formula & space group & case & functional & remark & E − E(P4/mmm ordering) [meV atom⁻¹] \\
\hline
InZrN$_{2}$ & R$\bar{3}$m, #166 & - & MACE-MPA-0 (machine-learned potential) & - & 60.31 \\
AgGa$_{6}$Sn & Cmmm, #65 & chemically ordered, Cmmm & PBEsol & doubtful: the cells may differ in a second way, such as a distortion that only some of them made, so their differences needn't come from the stated change & 3.774 \\